First-principles data

rigid-ion Morse (force field) run on tetragonal zirconia, (001) in-plane biaxial strain of -2.4% (remark: doubtful) finished: lowest optical phonon at the zone centre (negative if imaginary) = 483.6 cm⁻¹
MACE-MPA-0 (machine-learned potential) run on TiMoAl4 [Amm2, No. 38] finished: lowest optical phonon at the zone centre (negative if imaginary) = 148.5 cm⁻¹
DFT (LDA) run on PtAs2 (platinum diarsenide) [C2/c, No. 15], with the lattice vectors of NiAs2 finished: lowest optical phonon at the zone centre (negative if imaginary) = 41.90 cm⁻¹
PET-OMat-S (machine-learned potential) run on Ti3Hf2Zr3Si8 [Pmm2, No. 25] finished: lowest optical phonon at the zone centre (negative if imaginary) = -85.03 cm⁻¹
DFT-PBEsol run on orthorhombic calcium chloride [Pnnm, No. 58], (100) in-plane biaxial strain of -2% finished: lowest optical phonon at the zone centre (negative if imaginary) = 47.83 cm⁻¹, mean electronic relative permittivity = 2.921, long-wavelength refractive index (mean over directions) = 1.709 [experiment: unstrained CaCl2 (hydrophilite, Pnnm): refractive index 1.605 (at 589 nm)]
r²SCAN+rVV10 run on L12 MnPt3 finished: lowest optical phonon at the zone centre (negative if imaginary) = 121.8 cm⁻¹
PET-OMat-S+D3(BJ) (machine-learned potential) run on As2Se3 (arsenic triselenide) [C2/m, No. 12] finished: lowest optical phonon at the zone centre (negative if imaginary) = 57.37 cm⁻¹
DFT-PBEsol run on Hf2ZrTiO8 [Cmmm, No. 65], (010) in-plane biaxial strain of +1.2% finished: lowest optical phonon at the zone centre (negative if imaginary) = 41.59 cm⁻¹, mean electronic relative permittivity = 5.546, long-wavelength refractive index (mean over directions) = 2.355
Tersoff (force field) run on alpha-gallium nitride, under an applied pressure of 7.5 GPa finished: lowest optical phonon at the zone centre (negative if imaginary) = 151.8 cm⁻¹
MACE-MPA-0 (machine-learned potential) run on MnI2 (manganese(II) iodide), ultrathin sheet finished: lowest optical phonon at the zone centre (negative if imaginary) = 56.30 cm⁻¹
MACE-MPA-0 (machine-learned potential) run on MgHgSeTe [R3m] finished: lowest optical phonon at the zone centre (negative if imaginary) = 38.47 cm⁻¹
SevenNet-0 (machine-learned potential) run on NaZnHCl2 [Pmmm, No. 47] finished: lowest optical phonon at the zone centre (negative if imaginary) = -109.4 cm⁻¹